Computed values

formula	symmetry	system	theory	E_f [eV]
NaS	P31m, no. 157	neutral S vacancy defect (site 2 of 2), 36-site supercell, μ_S at the S-rich limit	MACE-MPA-0+D3(BJ) (machine-learned potential)	1.0